Relaxed structures from a DFT study of interstitial Pd in B4C (Cm)

They can include metastable forms and reference structures, such as a clean host or a free molecule. Learned potentials proposed many of the starting structures, and made any amorphous part.

A periodic cell (B252C63Pd), relaxed in r2SCAN:
316
Lattice="1.4589 0 13.2618 -10.6971 -8.391 -4.4211 10.6971 -8.391 4.4211" pbc="T T T"
B -8.245 -9.091 -3.107
B -8.349 -7.39 -3.058
B -5.306 -9.744 -2.14
B -5.374 -7.01 -2.147
B -4.458 -11.188 -1.631
B -8.91 -8.339 -1.625
B -4.5 -5.589 -1.632
B -6.246 -11.187 -1.541
B -6.294 -5.585 -1.517
C -5.22 -8.379 -1.31
B -6.583 -8.399 -0.882
B -2.225 -5.596 -0.853
B -2.197 -11.187 -0.844
C -7.924 -8.384 -0.36
C -3.529 -11.187 -0.328
C -3.558 -5.593 -0.336
B -0.025 -16.754 -0.006
C -2.64 -13.983 -0.022
B -4.368 -8.384 0.008
C -2.641 -8.392 -0.022
B -0.026 -5.621 -0.006
C -2.65 -2.796 -0.026
B 0.844 -15.311 0.523
B 0.872 -12.618 0.521
B -3.498 -12.548 0.529
B -3.499 -9.827 0.528
B 0.871 -9.758 0.521
B -7.875 -9.746 0.516
B 0.844 -7.064 0.523
B -7.873 -7.03 0.517
B -3.505 -6.952 0.53
B -3.513 -4.232 0.524
B 0.804 -4.185 0.503
B 0.805 -1.407 0.503
B -2.006 -14.876 1.346
B -1.995 -13.082 1.349
B 2.382 -12.086 1.342
B -6.366 -10.286 1.34
B 2.381 -10.289 1.342
B -1.995 -9.292 1.348
B -2.007 -7.499 1.345
B -6.368 -6.494 1.341
B 2.452 -4.893 1.313
B -2.01 -3.698 1.348
B -2.01 -1.894 1.348
B -0.594 -15.844 1.429
B -0.572 -12.095 1.431
B -0.573 -10.279 1.431
B -4.945 -9.3 1.432
B -4.948 -7.484 1.435
B 2.349 -6.593 1.362
B -0.593 -6.531 1.429
B -0.602 -4.709 1.438
B -0.602 -0.884 1.437
Pd 2.322 -2.797 1.511
B 0.906 -15.318 2.28
B -3.432 -12.56 2.276
B 0.943 -12.602 2.271
B 5.325 -12.556 2.271
B -7.801 -9.762 2.271
B -3.432 -9.815 2.276
B 0.943 -9.773 2.271
B 5.325 -9.817 2.271
B 0.906 -7.057 2.28
B -7.804 -7.018 2.269
B -3.436 -6.97 2.277
B 5.322 -6.971 2.275
B -3.446 -4.22 2.273
B 0.857 -4.234 2.325
B 5.39 -4.239 2.281
B 0.857 -1.359 2.325
B -2.561 -13.982 2.794
B 1.821 -11.187 2.788
B -2.561 -8.392 2.793
B 6.197 -8.393 2.79
B 1.788 -5.645 2.796
B -2.585 -2.796 2.791
B 0.023 -11.187 2.897
B -4.356 -8.394 2.906
B 4.403 -8.399 2.904
B -0.009 -5.634 2.916
C 1.064 -13.958 3.11
C -3.303 -11.187 3.103
C 5.451 -11.187 3.099
C -7.674 -8.39 3.098
C 1.064 -8.417 3.111
C -3.308 -5.594 3.101
C 5.479 -5.604 3.114
C 0.992 -2.797 3.213
B 4.115 -5.583 3.539
B -0.277 -13.969 3.585
B -4.645 -11.187 3.582
B 4.107 -11.187 3.572
B -9.017 -8.391 3.573
B -0.277 -8.404 3.585
B 8.473 -8.387 3.568
B -4.65 -5.596 3.575
B -0.346 -2.797 3.636
C -1.616 -13.985 4.084
C -5.983 -11.187 4.085
C 2.768 -11.187 4.079
C -1.616 -8.389 4.084
C 7.139 -8.391 4.085
C -5.987 -5.594 4.08
C 2.773 -5.599 4.062
C -1.683 -2.796 4.103
B 1.946 -13.981 4.42
C 3.679 -13.982 4.393
B -2.431 -11.187 4.421
C -0.696 -11.187 4.388
B 6.314 -11.188 4.42
B -6.806 -8.392 4.422
C -5.076 -8.39 4.398
B 1.946 -8.393 4.42
C 3.679 -8.391 4.393
B -2.444 -5.599 4.426
C -0.715 -5.606 4.401
B 6.331 -5.6 4.432
C 3.692 -2.796 4.389
B 1.939 -2.797 4.463
B -1.557 -12.622 4.942
B 2.819 -12.547 4.943
B -1.557 -9.752 4.942
B 2.819 -9.827 4.943
B 7.184 -9.752 4.945
B -5.935 -6.954 4.944
B -1.568 -7.034 4.95
B 2.824 -6.954 4.939
B 2.823 -4.238 4.938
B -5.935 -9.829 4.952
B 7.193 -7.032 4.952
B -1.579 -4.162 4.953
B -0.052 -15.881 5.761
B 1.376 -14.896 5.848
B 4.325 -13.085 5.761
B -0.04 -12.087 5.751
B 5.74 -12.096 5.85
B -0.04 -10.287 5.752
B 5.739 -10.279 5.85
B -4.426 -9.293 5.769
B 4.325 -9.289 5.761
B -4.429 -7.493 5.764
B 1.375 -7.479 5.849
B 4.328 -7.488 5.763
B -0.052 -6.493 5.761
B -0.055 -4.691 5.763
B 4.331 -3.696 5.761
B -0.055 -0.902 5.764
B 1.378 -13.077 5.851
B -2.996 -12.096 5.856
B -2.996 -10.278 5.857
B -7.379 -9.302 5.856
B 1.378 -9.298 5.851
B -7.377 -7.483 5.852
B -3.008 -6.508 5.859
B 5.749 -6.501 5.857
B -3.012 -4.692 5.862
B 5.752 -4.683 5.854
B 1.378 -3.71 5.867
B 1.377 -1.883 5.866
B -1.469 -12.609 6.685
B 2.892 -12.562 6.691
B -5.863 -9.821 6.705
B -1.469 -9.765 6.685
B 2.893 -9.812 6.691
B 7.25 -9.764 6.694
B -5.862 -6.967 6.694
B -1.482 -7.017 6.694
B 2.892 -6.966 6.691
B 7.262 -7.013 6.699
B -1.492 -4.173 6.695
B 2.896 -4.221 6.693
B 3.766 -13.985 7.208
B -0.59 -11.187 7.197
B -4.987 -8.39 7.21
B 3.766 -8.389 7.208
B -0.612 -5.593 7.209
B 3.77 -2.796 7.212
B 1.972 -13.986 7.32
B -2.373 -11.188 7.314
B 6.327 -11.188 7.32
B -6.789 -8.384 7.322
B 1.972 -8.389 7.321
B 10.688 -8.35 7.337
B -2.41 -5.597 7.328
B 6.341 -5.59 7.327
B 1.974 -2.796 7.328
C -1.329 -13.98 7.509
C -5.72 -11.187 7.535
C 3.027 -11.187 7.515
C -1.33 -8.395 7.51
C 7.389 -8.389 7.522
C -5.734 -5.591 7.52
C 3.023 -5.593 7.52
C -1.36 -2.796 7.514
B 1.686 -11.187 7.99
B -2.676 -8.365 7.966
B 6.047 -8.387 7.996
B 1.68 -5.593 7.994
C 0.348 -11.188 8.495
C -4.008 -8.364 8.477
C 4.709 -8.39 8.502
C 0.339 -5.594 8.495
B -0.474 -13.983 8.835
C 1.256 -13.987 8.813
B -4.79 -11.188 8.83
C -3.066 -11.188 8.798
B 3.89 -11.187 8.84
C 5.619 -11.187 8.816
C -7.53 -8.353 8.809
B -0.474 -8.391 8.836
C 1.255 -8.388 8.813
B 8.253 -8.386 8.847
C 9.982 -8.378 8.822
B -4.862 -5.587 8.839
C -3.13 -5.59 8.818
B 3.89 -5.592 8.844
C 5.621 -5.593 8.819
B -0.489 -2.796 8.832
C 1.246 -2.796 8.811
B -3.906 -12.638 9.328
B -3.906 -9.737 9.328
B 0.391 -15.421 9.361
B 4.761 -12.624 9.365
B 0.4 -12.549 9.357
B 0.4 -9.826 9.358
B 4.761 -9.751 9.365
B 9.118 -9.822 9.375
B -3.989 -7.025 9.364
B 0.391 -6.953 9.361
B 4.762 -7.029 9.366
B 9.129 -6.95 9.37
B -3.987 -4.152 9.364
B 0.382 -4.233 9.356
B 4.762 -4.155 9.373
B 0.383 -1.359 9.357
B 1.9 -14.886 10.182
B 1.903 -13.087 10.179
B -2.426 -12.081 10.179
B 6.268 -12.088 10.187
B -2.426 -10.295 10.179
B 6.268 -10.286 10.187
B -5.284 -10.019 10.242
B 1.903 -9.288 10.179
B 1.9 -7.488 10.182
B -2.479 -6.492 10.183
B 6.268 -6.491 10.185
B -2.481 -4.69 10.181
B 6.27 -4.691 10.19
B 1.891 -3.697 10.178
B 1.891 -1.896 10.179
B -1.054 -14.89 10.267
B -1.033 -13.076 10.267
B 3.32 -12.096 10.272
B 3.319 -10.279 10.272
B -1.033 -9.299 10.268
B 7.685 -9.291 10.283
B -1.054 -7.484 10.268
B 7.688 -7.476 10.28
B -5.435 -6.474 10.277
B 3.32 -6.501 10.273
B 3.317 -4.682 10.278
B -1.064 -3.705 10.262
B -1.064 -1.887 10.263
B 0.458 -15.403 11.107
B 0.47 -12.561 11.106
B 4.833 -12.609 11.114
B 0.471 -9.813 11.106
B 4.832 -9.766 11.114
B 9.206 -9.81 11.116
B 0.458 -6.971 11.108
B 4.835 -7.016 11.114
B 9.214 -6.967 11.114
B 0.446 -4.221 11.101
B 4.834 -4.162 11.127
B 0.447 -1.371 11.102
B 1.336 -13.98 11.623
B 5.708 -11.187 11.632
B 1.337 -8.394 11.623
B 10.085 -8.39 11.631
B 5.71 -5.594 11.632
B 1.307 -2.797 11.597
B -0.458 -13.982 11.741
B 3.911 -11.188 11.743
B -0.458 -8.393 11.741
B 8.287 -8.387 11.75
B 3.908 -5.601 11.743
B -0.477 -2.796 11.732
C 0.6 -11.187 11.93
C 4.963 -8.392 11.941
C 0.576 -5.599 11.931
B 3.618 -13.979 12.412
B 7.996 -11.187 12.413
B 3.618 -8.396 12.412
B 8.022 -5.621 12.385
B 3.659 -2.796 12.576
C 2.277 -13.968 12.913
C 6.659 -11.187 12.92
C 2.277 -8.407 12.913
C 11.036 -8.39 12.916
C 6.69 -5.621 12.896
C 2.224 -2.796 12.864
C 3.191 -11.187 13.236
C 7.566 -8.392 13.239
C 3.166 -5.631 13.23
B 1.457 -11.188 13.259
B 5.835 -8.396 13.261
B 6.71 -9.831 13.785
B 6.707 -6.958 13.786
B 8.215 -9.292 14.602
B 8.217 -7.49 14.605
B 5.269 -13.063 14.693
B 5.269 -9.312 14.694
B 5.261 -7.51 14.699
B 5.413 -3.965 14.662
C 11.273 -8.384 16.352

A periodic cell (B252C63Pd, charge +1, net moment 1 μB), relaxed in r2SCAN with forces of up to 0.14 eV/Å left:
316
Lattice="1.4589 0 13.2618 -10.6971 -8.391 -4.4211 10.6971 -8.391 4.4211" pbc="T T T"
B -8.286 -9.093 -3.107
B -8.346 -7.387 -3.053
B -5.305 -9.745 -2.144
B -5.374 -7.01 -2.147
B -4.461 -11.189 -1.634
B -8.915 -8.328 -1.614
B -4.5 -5.59 -1.631
B -6.239 -11.188 -1.512
B -6.294 -5.584 -1.516
C -5.224 -8.379 -1.31
B -6.58 -8.385 -0.858
B -2.231 -5.602 -0.859
B -2.196 -11.188 -0.844
C -7.927 -8.385 -0.355
C -3.532 -11.188 -0.333
C -3.56 -5.594 -0.335
B -0.034 -16.75 -0.009
C -2.643 -13.981 -0.023
B -4.368 -8.386 0.01
C -2.643 -8.396 -0.023
B -0.035 -5.627 -0.01
C -2.649 -2.798 -0.027
B 0.842 -15.31 0.519
B 0.871 -12.618 0.522
B -3.502 -12.547 0.528
B -3.503 -9.829 0.529
B 0.872 -9.759 0.521
B -7.878 -9.746 0.522
B 0.841 -7.066 0.519
B -7.875 -7.024 0.519
B -3.505 -6.954 0.528
B -3.512 -4.234 0.524
B 0.819 -4.194 0.499
B 0.818 -1.402 0.5
B -2.008 -14.875 1.344
B -1.996 -13.081 1.348
B 2.381 -12.087 1.342
B -6.367 -10.286 1.346
B 2.382 -10.29 1.342
B -1.997 -9.296 1.348
B -2.008 -7.502 1.344
B -6.369 -6.494 1.34
B 2.409 -4.892 1.314
B -2.007 -3.699 1.343
B -2.007 -1.896 1.343
B -0.595 -15.841 1.429
B -0.574 -12.096 1.429
B -0.573 -10.28 1.43
B -4.947 -9.299 1.435
B -4.949 -7.482 1.436
B 2.35 -6.599 1.369
B -0.595 -6.537 1.428
B -0.6 -4.71 1.432
B -0.599 -0.885 1.432
Pd 2.447 -2.798 1.642
B 0.903 -15.312 2.283
B -3.434 -12.561 2.277
B 0.941 -12.601 2.271
B 5.326 -12.557 2.273
B -7.803 -9.762 2.274
B -3.435 -9.815 2.278
B 0.942 -9.775 2.27
B 5.325 -9.819 2.274
B 0.903 -7.064 2.284
B -7.806 -7.017 2.269
B -3.434 -6.969 2.276
B 5.323 -6.975 2.273
B -3.441 -4.222 2.273
B 0.862 -4.25 2.314
B 5.391 -4.24 2.277
B 0.862 -1.345 2.317
B -2.562 -13.983 2.793
B 1.819 -11.188 2.788
B -2.562 -8.393 2.793
B 6.197 -8.395 2.79
B 1.782 -5.658 2.808
B -2.578 -2.797 2.788
B 0.02 -11.188 2.896
B -4.356 -8.391 2.906
B 4.403 -8.399 2.905
B -0.014 -5.643 2.916
C 1.06 -13.957 3.112
C -3.306 -11.188 3.102
C 5.452 -11.188 3.1
C -7.677 -8.39 3.098
C 1.06 -8.42 3.112
C -3.307 -5.595 3.1
C 5.473 -5.606 3.111
C 1.013 -2.796 3.174
B -0.28 -13.96 3.59
B -4.648 -11.188 3.58
B 4.107 -11.188 3.573
B -9.02 -8.385 3.574
B -0.28 -8.416 3.59
B 8.466 -8.384 3.562
B -4.65 -5.595 3.575
B 4.117 -5.6 3.563
B -0.341 -2.799 3.584
C -1.62 -13.986 4.086
C -5.987 -11.188 4.085
C 2.768 -11.188 4.078
C -1.62 -8.391 4.085
C 7.137 -8.391 4.086
C -5.987 -5.593 4.08
C 2.769 -5.6 4.066
C -1.659 -2.798 4.096
B 1.945 -13.978 4.42
C 3.678 -13.98 4.393
B -2.432 -11.188 4.419
C -0.698 -11.189 4.388
B 6.316 -11.188 4.421
B -6.81 -8.391 4.421
C -5.079 -8.392 4.396
B 1.945 -8.398 4.42
C 3.678 -8.397 4.393
B -2.445 -5.598 4.426
C -0.716 -5.608 4.401
B 6.329 -5.599 4.431
C 3.696 -2.797 4.402
B 1.932 -2.796 4.464
B -1.559 -12.622 4.941
B 2.819 -12.546 4.944
B -5.937 -9.828 4.948
B -1.558 -9.755 4.94
B 2.818 -9.831 4.945
B 7.186 -9.752 4.944
B -5.937 -6.954 4.941
B 2.823 -6.961 4.94
B 7.191 -7.032 4.95
B 2.818 -4.239 4.943
B -1.57 -7.035 4.951
B -1.573 -4.164 4.951
B -0.052 -15.88 5.762
B 1.373 -14.893 5.848
B 4.327 -13.085 5.761
B -0.043 -12.088 5.753
B -0.042 -10.288 5.753
B -4.426 -9.291 5.765
B 4.326 -9.292 5.761
B -4.43 -7.49 5.761
B 1.374 -7.483 5.849
B 4.329 -7.491 5.76
B -0.053 -6.497 5.763
B -0.055 -4.695 5.764
B 4.33 -3.7 5.767
B -0.056 -0.9 5.764
B 1.377 -13.075 5.852
B -3 -12.098 5.853
B 5.743 -12.097 5.852
B -2.999 -10.278 5.854
B 5.743 -10.279 5.853
B -7.383 -9.3 5.855
B 1.377 -9.302 5.852
B -7.379 -7.48 5.85
B -3.009 -6.507 5.859
B 5.748 -6.503 5.857
B -3.01 -4.69 5.861
B 5.75 -4.686 5.856
B 1.371 -3.711 5.866
B 1.371 -1.883 5.867
B -1.474 -12.61 6.685
B 2.894 -12.562 6.692
B -5.864 -9.809 6.698
B -1.472 -9.766 6.684
B 2.893 -9.814 6.693
B 7.257 -9.763 6.694
B -5.863 -6.962 6.69
B -1.483 -7.019 6.695
B 2.892 -6.968 6.689
B 7.262 -7.015 6.698
B -1.489 -4.174 6.694
B 2.893 -4.223 6.695
B 3.766 -13.986 7.207
B -0.595 -11.188 7.2
B -4.988 -8.385 7.209
B 3.766 -8.391 7.207
B -0.613 -5.595 7.21
B 3.765 -2.797 7.214
B 1.972 -13.985 7.321
B -2.383 -11.188 7.311
B 6.332 -11.188 7.321
B -6.79 -8.376 7.319
B 1.972 -8.39 7.321
B 10.684 -8.342 7.338
B -2.411 -5.595 7.328
B 6.341 -5.593 7.327
B 1.971 -2.797 7.33
C -1.327 -13.979 7.51
C -5.723 -11.188 7.52
C 3.027 -11.188 7.516
C -1.327 -8.397 7.51
C 7.39 -8.39 7.521
C -5.734 -5.591 7.52
C 3.02 -5.595 7.519
C -1.357 -2.797 7.515
B 1.685 -11.188 7.99
B -2.671 -8.36 7.96
B 6.047 -8.391 7.996
B 1.677 -5.6 7.995
C 0.347 -11.188 8.493
C -4.005 -8.361 8.472
C 4.71 -8.392 8.501
C 0.337 -5.595 8.498
B -0.474 -13.982 8.835
C 1.256 -13.986 8.813
B -4.841 -11.187 8.837
C -3.076 -11.188 8.803
B 3.89 -11.188 8.841
C 5.621 -11.189 8.816
C -7.544 -8.36 8.801
B -0.473 -8.394 8.835
C 1.256 -8.392 8.813
B 8.252 -8.386 8.847
C 9.981 -8.379 8.822
B -4.862 -5.585 8.839
C -3.13 -5.591 8.819
B 3.887 -5.593 8.841
C 5.618 -5.594 8.817
B -0.49 -2.797 8.837
C 1.243 -2.798 8.813
B -3.901 -12.639 9.317
B -3.9 -9.736 9.317
B 0.389 -15.42 9.36
B 4.76 -12.624 9.365
B 0.401 -12.548 9.357
B 0.4 -9.829 9.357
B 4.762 -9.753 9.364
B 9.123 -9.821 9.372
B -3.99 -7.022 9.364
B 0.391 -6.957 9.359
B 4.759 -7.032 9.362
B 9.128 -6.95 9.371
B -3.986 -4.152 9.364
B 0.381 -4.235 9.359
B 4.76 -4.158 9.368
B 0.382 -1.359 9.358
B 1.899 -14.885 10.181
B 1.904 -13.085 10.179
B -2.424 -12.08 10.175
B 6.269 -12.089 10.186
B -2.423 -10.297 10.174
B 6.27 -10.288 10.186
B -5.283 -9.946 10.221
B 1.904 -9.291 10.179
B 1.899 -7.492 10.181
B -2.478 -6.493 10.184
B 6.266 -6.495 10.183
B -2.48 -4.691 10.184
B 6.271 -4.695 10.186
B 1.89 -3.699 10.178
B 1.891 -1.896 10.178
B -1.056 -14.889 10.266
B -1.032 -13.075 10.266
B 3.32 -12.097 10.273
B 3.32 -10.28 10.273
B -1.032 -9.302 10.265
B 7.686 -9.295 10.281
B -1.055 -7.487 10.266
B 7.688 -7.478 10.281
B -5.434 -6.472 10.278
B 3.317 -6.506 10.271
B 3.314 -4.686 10.276
B -1.062 -3.706 10.268
B -1.062 -1.888 10.269
B 0.456 -15.401 11.106
B 0.471 -12.561 11.106
B 4.833 -12.608 11.114
B 0.47 -9.815 11.107
B 4.834 -9.768 11.113
B 9.207 -9.812 11.116
B 0.457 -6.975 11.105
B 4.833 -7.023 11.112
B 9.214 -6.966 11.115
B 0.451 -4.224 11.107
B 4.834 -4.176 11.118
B 0.452 -1.371 11.106
B 1.336 -13.98 11.623
B 5.71 -11.188 11.632
B 1.336 -8.396 11.622
B 10.084 -8.39 11.631
B 5.709 -5.601 11.63
B 1.314 -2.797 11.607
B -0.46 -13.981 11.741
B 3.912 -11.188 11.744
B -0.46 -8.395 11.741
B 8.286 -8.389 11.749
B 3.906 -5.608 11.74
B -0.472 -2.797 11.738
C 0.6 -11.188 11.93
C 4.963 -8.395 11.941
C 0.572 -5.603 11.93
B 3.618 -13.97 12.408
B 7.997 -11.188 12.412
B 3.617 -8.407 12.408
B 8.025 -5.626 12.382
B 3.619 -2.798 12.405
C 2.277 -13.97 12.914
C 6.661 -11.188 12.92
C 2.277 -8.407 12.914
C 11.034 -8.39 12.918
C 6.691 -5.624 12.893
C 2.254 -2.798 12.896
C 3.191 -11.189 13.237
C 7.567 -8.396 13.24
C 3.153 -5.627 13.222
B 1.457 -11.188 13.257
B 5.835 -8.4 13.261
B 6.71 -9.833 13.786
B 6.708 -6.963 13.784
B 8.216 -9.294 14.605
B 8.219 -7.492 14.604
B 5.413 -4.037 14.64
B 5.27 -13.062 14.695
B 5.269 -9.314 14.695
B 5.263 -7.513 14.7
C 11.269 -8.382 16.351

A periodic cell (B252C63Pd, charge -2), relaxed in r2SCAN:
316
Lattice="1.4589 0 13.2618 -10.6971 -8.391 -4.4211 10.6971 -8.391 4.4211" pbc="T T T"
B -8.397 -9.112 -3.098
B -8.389 -7.389 -3.067
B -6.738 -9.597 -2.774
B -5.205 -12.68 -2.083
B -5.206 -9.696 -2.084
B -5.343 -7.031 -2.136
B -4.411 -11.188 -1.639
B -8.951 -8.336 -1.598
B -4.497 -5.591 -1.636
B -6.195 -11.189 -1.469
B -6.29 -5.595 -1.521
B -6.598 -8.617 -1.365
C -5.119 -8.347 -1.286
B -2.186 -11.187 -0.835
B -2.236 -5.602 -0.849
C -7.848 -8.402 -0.445
C -3.507 -11.187 -0.306
C -3.564 -5.593 -0.328
C -2.635 -13.986 -0.004
B -4.374 -8.363 0.034
C -2.635 -8.389 -0.004
B -0.063 -5.62 -0.01
C -2.656 -2.797 -0.032
B 0.819 -15.311 0.518
B -3.494 -12.557 0.54
B 0.867 -12.617 0.52
B -3.494 -9.819 0.54
B 0.867 -9.758 0.52
B -7.85 -9.729 0.471
B -7.827 -7.075 0.459
B 0.819 -7.064 0.519
B -3.5 -6.951 0.546
B -3.518 -4.232 0.523
B 0.776 -4.181 0.499
B 0.776 -1.412 0.499
B 2.381 -12.087 1.342
B -6.363 -10.283 1.343
B 2.38 -10.289 1.342
B -6.361 -6.501 1.328
B 2.301 -4.871 1.325
B -2.017 -3.698 1.339
B -2.017 -1.894 1.339
B -0.616 -15.849 1.429
B -2.008 -14.878 1.357
B -1.992 -13.088 1.36
B -0.574 -12.096 1.435
B -0.574 -10.28 1.435
B -4.945 -9.296 1.441
B -1.992 -9.287 1.36
B -4.944 -7.479 1.449
B -2.009 -7.497 1.357
B 2.308 -6.595 1.354
B -0.616 -6.526 1.429
B -0.622 -4.71 1.428
Pd 2.772 -2.796 1.395
B -0.622 -0.884 1.429
B 3.959 -4.384 1.652
B -7.803 -9.761 2.246
B -7.796 -7.03 2.24
B 0.878 -15.323 2.277
B -3.431 -12.565 2.284
B 0.941 -12.602 2.27
B 5.325 -12.56 2.271
B -3.43 -9.81 2.284
B 0.941 -9.772 2.27
B 5.325 -9.816 2.271
B 0.878 -7.052 2.277
B -3.433 -6.968 2.288
B 5.353 -6.954 2.284
B -3.444 -4.218 2.273
B 0.887 -4.222 2.268
B 0.888 -1.371 2.268
B -2.558 -13.985 2.804
B 1.818 -11.188 2.787
B -2.558 -8.39 2.804
B 6.199 -8.393 2.785
B 1.746 -5.649 2.823
B -2.567 -2.797 2.785
B 0.02 -11.188 2.901
B -4.353 -8.391 2.914
B 4.408 -8.39 2.9
B -0.023 -5.622 2.908
C 1.059 -13.959 3.107
C -3.307 -11.187 3.109
C 5.448 -11.188 3.098
C -7.67 -8.393 3.088
C 1.059 -8.416 3.107
C -3.307 -5.588 3.105
C 5.579 -5.638 3.136
B 4.099 -5.37 3.056
C 1.065 -2.796 3.095
B -0.278 -13.974 3.589
B -4.656 -11.187 3.568
B 4.104 -11.188 3.569
B -9.014 -8.397 3.554
B -0.278 -8.4 3.589
B 8.461 -8.382 3.572
B -4.653 -5.603 3.566
B -0.274 -2.796 3.571
C 2.849 -5.584 3.976
C -1.615 -13.985 4.096
C -5.992 -11.188 4.083
C 2.767 -11.188 4.077
C -1.615 -8.391 4.096
C 7.133 -8.392 4.093
C -5.99 -5.596 4.074
C -1.615 -2.797 4.073
B 1.96 -13.998 4.408
C 3.69 -13.992 4.384
B -2.442 -11.188 4.429
C -0.707 -11.188 4.398
B 6.31 -11.188 4.421
B -6.81 -8.393 4.416
C -5.078 -8.391 4.403
B 1.96 -8.377 4.408
C 3.69 -8.384 4.383
B 10.634 -8.364 4.411
B -2.446 -5.594 4.429
C -0.723 -5.601 4.394
B 1.969 -2.796 4.412
C 3.732 -2.797 4.411
B 6.323 -5.621 4.456
B 2.819 -12.555 4.936
B 2.819 -9.821 4.936
B 7.178 -9.752 4.944
B -5.939 -6.956 4.942
B 2.87 -6.91 4.88
B 2.847 -4.257 4.892
B -1.566 -4.158 4.94
B -1.567 -12.623 4.954
B -5.941 -9.829 4.952
B -1.567 -9.752 4.954
B -1.568 -7.03 4.953
B 7.197 -7.034 4.968
B 4.336 -7.483 5.749
B -0.048 -4.69 5.748
B -0.048 -0.904 5.748
B -0.049 -15.886 5.753
B 1.394 -14.917 5.821
B 1.377 -13.089 5.843
B 4.325 -13.09 5.756
B -0.051 -12.091 5.763
B -0.051 -10.284 5.764
B -4.437 -9.288 5.776
B 1.377 -9.286 5.843
B 4.325 -9.286 5.756
B -7.383 -7.483 5.845
B -4.435 -7.489 5.771
B 1.394 -7.458 5.821
B -0.049 -6.489 5.753
B 1.391 -3.712 5.822
B 4.334 -3.702 5.763
B 1.39 -1.883 5.822
B -3.011 -12.098 5.863
B 5.739 -12.096 5.852
B -3.011 -10.277 5.863
B 5.738 -10.28 5.852
B -7.386 -9.3 5.851
B -3.009 -6.502 5.861
B 5.754 -6.506 5.87
B -3.006 -4.684 5.855
B 5.752 -4.689 5.862
B -1.489 -12.609 6.701
B 2.891 -12.569 6.683
B -5.875 -9.816 6.706
B -1.489 -9.766 6.701
B 2.891 -9.807 6.683
B 7.252 -9.766 6.694
B -5.874 -6.966 6.693
B -1.481 -7.016 6.695
B 2.902 -6.955 6.66
B 7.265 -7.016 6.71
B -1.485 -4.17 6.685
B 2.894 -4.224 6.667
B 3.764 -13.993 7.195
B -0.613 -11.188 7.213
B -5 -8.385 7.219
B 3.764 -8.382 7.195
B -0.607 -5.59 7.2
B 3.76 -2.797 7.202
B 1.976 -13.999 7.304
B -2.424 -11.188 7.33
B 6.335 -11.188 7.322
B -6.807 -8.382 7.322
B 1.976 -8.376 7.304
B 10.675 -8.362 7.329
B -2.407 -5.59 7.323
B 6.344 -5.593 7.335
B 1.97 -2.797 7.3
C -1.347 -13.985 7.518
C -5.739 -11.188 7.517
C 3.025 -11.188 7.508
C -1.346 -8.389 7.518
C 7.39 -8.396 7.526
C -5.743 -5.591 7.524
C 3.027 -5.593 7.509
C -1.36 -2.797 7.508
B 1.682 -11.187 7.977
B -2.683 -8.383 8.021
B 6.044 -8.381 7.987
B 1.684 -5.585 7.976
C 0.348 -11.188 8.492
C -4.026 -8.35 8.48
C 4.707 -8.388 8.495
C 0.345 -5.591 8.487
B -0.469 -13.985 8.83
C 1.26 -13.993 8.802
B -4.82 -11.189 8.809
C -3.162 -11.188 8.833
B 3.889 -11.188 8.834
C 5.621 -11.188 8.814
B -0.468 -8.39 8.83
C 1.26 -8.382 8.801
B 8.251 -8.391 8.85
C 9.974 -8.383 8.816
C -7.57 -8.345 8.801
B -4.865 -5.589 8.845
C -3.127 -5.581 8.814
B 3.888 -5.591 8.837
C 5.619 -5.594 8.824
B -0.488 -2.797 8.826
C 1.243 -2.797 8.796
B 0.384 -4.231 9.348
B 0.384 -1.362 9.349
B 0.393 -15.423 9.353
B -3.914 -12.664 9.383
B 0.405 -12.552 9.352
B 4.761 -12.626 9.36
B 0.406 -9.823 9.352
B 9.131 -9.826 9.361
B -3.913 -9.711 9.383
B 4.761 -9.749 9.36
B -3.984 -7.016 9.366
B 0.394 -6.952 9.352
B 4.758 -7.029 9.364
B 9.128 -6.954 9.374
B -3.988 -4.151 9.362
B 4.756 -4.156 9.373
B 1.899 -14.887 10.174
B 1.906 -13.089 10.173
B -2.414 -12.092 10.181
B 6.268 -12.088 10.185
B -2.414 -10.283 10.18
B 6.268 -10.287 10.185
B 1.906 -9.286 10.173
B 1.9 -7.489 10.174
B -2.475 -6.484 10.173
B 6.263 -6.495 10.192
B -2.481 -4.684 10.176
B 6.26 -4.697 10.197
B 1.889 -3.696 10.173
B 1.889 -1.897 10.172
B -1.051 -14.891 10.259
B -1.025 -13.075 10.259
B 3.321 -12.097 10.267
B 3.321 -10.279 10.267
B -1.025 -9.3 10.259
B 7.691 -9.301 10.276
B -1.051 -7.484 10.258
B 7.688 -7.482 10.282
B -5.442 -6.485 10.287
B 3.315 -6.502 10.266
B 3.311 -4.685 10.272
B -1.063 -3.702 10.254
B -1.062 -1.891 10.255
B 0.455 -15.402 11.099
B 0.474 -12.563 11.101
B 4.831 -12.611 11.112
B 0.474 -9.811 11.101
B 4.831 -9.764 11.112
B 9.212 -9.814 11.106
B 0.455 -6.973 11.098
B 4.823 -7.018 11.115
B 9.216 -6.968 11.116
B 0.446 -4.22 11.094
B 4.822 -4.169 11.127
B 0.446 -1.373 11.094
B 1.335 -13.981 11.616
B 5.705 -11.188 11.628
B 1.335 -8.394 11.616
B 10.09 -8.394 11.621
B 5.697 -5.599 11.64
B 1.315 -2.796 11.6
B -0.46 -13.984 11.742
B 3.909 -11.188 11.739
B -0.46 -8.392 11.742
B 8.29 -8.395 11.744
B 3.889 -5.603 11.743
B -0.475 -2.797 11.725
C 0.605 -11.187 11.921
C 4.954 -8.394 11.945
C 0.556 -5.599 11.914
B 3.612 -13.985 12.425
B 7.996 -11.188 12.413
B 3.612 -8.39 12.424
B 8.013 -5.6 12.441
B 3.658 -2.796 12.619
C 2.265 -13.966 12.911
C 6.656 -11.188 12.914
C 2.265 -8.409 12.911
C 11.042 -8.392 12.908
C 6.67 -5.635 12.901
C 2.217 -2.796 12.887
C 3.188 -11.188 13.235
C 7.57 -8.404 13.235
C 3.128 -5.639 13.222
B 1.453 -11.188 13.258
B 5.832 -8.396 13.266
B 6.709 -9.834 13.783
B 6.712 -6.969 13.787
B 8.216 -9.3 14.597
B 8.222 -7.499 14.593
B 5.271 -13.066 14.695
B 5.271 -9.31 14.695
B 5.254 -7.5 14.708
C 11.253 -8.384 16.336
